DFT results

Co6IrPtSi4 (Pm) (+1% biaxial strain parallel to (001)) was studied in r²SCAN, where its electronic DOS in a window of about ±0.4 eV centered on the Fermi energy equals 0.548 states/eV per atom, its spin polarization near the Fermi level equals -34.89 % and its largest local spin magnetic moment μ_spin equals 1.283 μ_B.
Within LAK, VTaSiC3 (P3m1) (-1% uniaxial strain along [1-100]) is found to have an electronic DOS in a window of about ±0.2 eV centered on the Fermi energy of 0.416 states/eV per atom.
Within DFT-LDA, I4Na2Sn (Cmmm) is found to have an incompressibility of 16 GPa.
Within rMS-RPBEl, CCl6Ga4O (R3m) (at p = 1 GPa) (remark: doubtful) is found to have an electron effective mass m* of 1.24 m0.